Simulation summary

| Crystal | System | Method | Result |
|---|---|---|---|
| gas-phase proton-transfer reaction HfF4 + HI → HfF3I + HF | - | ωB97X-D3(BJ) | Hf–I internuclear separation for the new bond in the first-listed product 2.67 angstrom; Mayer bond order (MBO) of the newly formed Hf–I bond in the first product 1.11; first product's Hirshfeld charge on hafnium 0.89 e; newly formed H–F bond distance in product 2 0.93 angstrom; second-product Mayer bond order for the newly created H–F bond 0.97 |
| gaseous HfI⁻ | triplet, anion of: hafnium monoiodide | ωB97X-D3(BJ) | Hf–I interatomic distance 2.803 angstrom |
| the gas-phase reaction HfI4 + Si(OH)3(Si(OH)3) → Hf(Si(OH)3)I3 + SiI(OH)3 | second reactant: a molecular model of an oxygen vacancy, which is an Si-Si bond; surface modeled: silica | ωB97X-D3(BJ) | internuclear separation of the reacting Hf–I bond in the first reactant 2.64 angstrom; Hf–I Mayer bond order in the first reactant (reacting bond) 1.26; Hirshfeld atomic charge on hafnium in reactant 1 0.39 e; r_Si–Si (reacting bond, reactant 2) 2.32 angstrom; Mayer bond order for the Si-Si bond of the second reactant that undergoes reaction 0.88; reaction-site Si charge in the second reactant from Hirshfeld population analysis 0.42 e |
| gaseous HfI4 | name: hafnium tetraiodide | ωB97X-D3(BJ) | r(Hf-I) (center to ligand) 2.639 angstrom; smallest angle between two Hf–I bonds at the same Hf atom 109 deg; largest I–Hf–I bond angle 110 deg |